Calculated properties

Q: What does AM05 give for ordered RbO3I0.5Br0.5 (No. 160) (biaxial ε∥ = +1.5%, (10-10) plane)?
A: The calculated minimum direct energy gap is 3.460 eV.

Q: What does PBE+D3(BJ) give for AlB3N4 (Imm2) (at 2 GPa)?
A: The calculated minimum direct energy gap is 2.978 eV.